Simulation summary

| Crystal | Symmetry | Functional | Result |
|---|---|---|---|
| N3NbSr2 | C2/c, #15 | r²SCAN | mean on-site interatomic force constant (IFC) for Sr 100 N/m; mean on-site interatomic force constant (IFC) for Nb 597 N/m; mean on-site interatomic force constant (IFC) for N 201 N/m |
| MgS3Si | P21/m, #11 | r²SCAN+rVV10 | mean on-site interatomic force constant (IFC) for Mg 94 N/m; mean on-site interatomic force constant (IFC) for Si 295 N/m; mean on-site interatomic force constant (IFC) for S 155 N/m |
| Ni4ZnZr | F-43m, #216 | r²SCAN | mean on-site interatomic force constant (IFC) for Zr 148 N/m; mean on-site interatomic force constant (IFC) for Ni 171 N/m; mean on-site interatomic force constant (IFC) for Zn 74 N/m |
| ZnSe (zinc selenide) | R3m, #160 | r²SCAN | mean on-site interatomic force constant (IFC) for Zn 100 N/m; mean on-site interatomic force constant (IFC) for Se 138 N/m |
| CsMnP | P4/nmm, #129 | r²SCAN+rVV10 | mean on-site interatomic force constant (IFC) for Cs 41 N/m; mean on-site interatomic force constant (IFC) for Mn 107 N/m; mean on-site interatomic force constant (IFC) for P 110 N/m |
| Ag2BaSn2 | I4/mmm, #139 | r²SCAN | mean on-site interatomic force constant (IFC) for Ba 55 N/m; mean on-site interatomic force constant (IFC) for Ag 52 N/m; mean on-site interatomic force constant (IFC) for Sn 90 N/m |
| Rb2MoO2S2 | C2/c | r²SCAN+rVV10 | mean on-site interatomic force constant (IFC) for Rb 36 N/m; mean on-site interatomic force constant (IFC) for Mo 750 N/m; mean on-site interatomic force constant (IFC) for O 250 N/m; mean on-site interatomic force constant (IFC) for S 134 N/m |
| AlCr5S8 | F-43m, #216 | r²SCAN | mean on-site interatomic force constant (IFC) for Al 166 N/m; mean on-site interatomic force constant (IFC) for Cr 173 N/m; mean on-site interatomic force constant (IFC) for S 150 N/m |
| LaO6RuSr2 | P21/c, #14 | r²SCAN | mean on-site interatomic force constant (IFC) for Sr 99 N/m; mean on-site interatomic force constant (IFC) for La 210 N/m; mean on-site interatomic force constant (IFC) for Ru 523 N/m; mean on-site interatomic force constant (IFC) for O 152 N/m |
| K2NiAs2 | Cmcm | r²SCAN+rVV10 | mean on-site interatomic force constant (IFC) for K 31 N/m; mean on-site interatomic force constant (IFC) for Ni 125 N/m; mean on-site interatomic force constant (IFC) for As 123 N/m |
| P2Pd3S2Se6 | P-3m1, #164 | r²SCAN+rVV10 | mean on-site interatomic force constant (IFC) for Pd 184 N/m; mean on-site interatomic force constant (IFC) for P 335 N/m; mean on-site interatomic force constant (IFC) for Se 152 N/m; mean on-site interatomic force constant (IFC) for S 164 N/m |
| La2NaO6Ru | P21/c, #14 | r²SCAN | mean on-site interatomic force constant (IFC) for Na 95 N/m; mean on-site interatomic force constant (IFC) for La 167 N/m; mean on-site interatomic force constant (IFC) for Ru 562 N/m; mean on-site interatomic force constant (IFC) for O 167 N/m |
| LaRhGe2 | Cmcm | r²SCAN | mean on-site interatomic force constant (IFC) for La 90 N/m; mean on-site interatomic force constant (IFC) for Rh 165 N/m; mean on-site interatomic force constant (IFC) for Ge 116 N/m |
| wurtzite MgSe | P63mc | r²SCAN+rVV10 | mean on-site interatomic force constant (IFC) for Mg 99 N/m; mean on-site interatomic force constant (IFC) for Se 113 N/m |
| AgBS2 | R3c, #161 | r²SCAN | mean on-site interatomic force constant (IFC) for Ag 46 N/m; mean on-site interatomic force constant (IFC) for B 322 N/m; mean on-site interatomic force constant (IFC) for S 215 N/m |
| AsCa2MgP | Cmc21, #36 | r²SCAN | mean on-site interatomic force constant (IFC) for Ca 73 N/m; mean on-site interatomic force constant (IFC) for Mg 102 N/m; mean on-site interatomic force constant (IFC) for As 97 N/m; mean on-site interatomic force constant (IFC) for P 111 N/m |
| AgGaGeO4 | I-4, #82 | r²SCAN | mean on-site interatomic force constant (IFC) for Ag 53 N/m; mean on-site interatomic force constant (IFC) for Ga 369 N/m; mean on-site interatomic force constant (IFC) for Ge 584 N/m; mean on-site interatomic force constant (IFC) for O 269 N/m |
| CaMnO8Se2 | I-4m2, #119 | r²SCAN+U | mean on-site interatomic force constant (IFC) for Ca 148 N/m; mean on-site interatomic force constant (IFC) for Mn 71 N/m; mean on-site interatomic force constant (IFC) for Se 949 N/m; mean on-site interatomic force constant (IFC) for O 263 N/m |
| CrGaO6Pt | P42nm, #102 | r²SCAN | mean on-site interatomic force constant (IFC) for Pt 722 N/m; mean on-site interatomic force constant (IFC) for Ga 242 N/m; mean on-site interatomic force constant (IFC) for Cr 343 N/m; mean on-site interatomic force constant (IFC) for O 254 N/m |
| Ag2Ba | P6/mmm, #191 | r²SCAN | mean on-site interatomic force constant (IFC) for Ba 45 N/m; mean on-site interatomic force constant (IFC) for Ag 49 N/m |
| double perovskite GeLa2MgO6 | - | r²SCAN | mean on-site interatomic force constant (IFC) for La 183 N/m; mean on-site interatomic force constant (IFC) for Mg 203 N/m; mean on-site interatomic force constant (IFC) for Ge 439 N/m; mean on-site interatomic force constant (IFC) for O 191 N/m |
| Hf(AsO4)F | C2/m | r²SCAN | mean on-site interatomic force constant (IFC) for Hf 369 N/m; mean on-site interatomic force constant (IFC) for As 819 N/m; mean on-site interatomic force constant (IFC) for O 299 N/m; mean on-site interatomic force constant (IFC) for F 138 N/m |
| C7H6N4Zn | C2/c, #15 | r²SCAN+rVV10 | mean on-site interatomic force constant (IFC) for Zn 203 N/m; mean on-site interatomic force constant (IFC) for C 803 N/m; mean on-site interatomic force constant (IFC) for N 636 N/m; mean on-site interatomic force constant (IFC) for H 226 N/m |
| ordered KI0.5Br0.5 | R-3m, #166 | r²SCAN+rVV10 | mean on-site interatomic force constant (IFC) for K 29 N/m; mean on-site interatomic force constant (IFC) for I 32 N/m; mean on-site interatomic force constant (IFC) for Br 29 N/m |